Simulation summary

1. Al3Sc in Pm-3m, randomly placed Si atoms on Al sites, 12.0 per 100 lattice sites, or 16% of the Al sites: GGA-PBEsol typical Si–Si nearest-neighbor distance 2.97 Å, typical separation of Si from its nearest Sc neighbour 2.78 Å, typical separation of Si from its nearest Al neighbour 2.82 Å, typical Sc–Sc nearest-neighbor distance 3.95 Å, typical separation of Sc from its nearest Al neighbour 2.83 Å, typical Al–Al nearest-neighbor distance 2.84 Å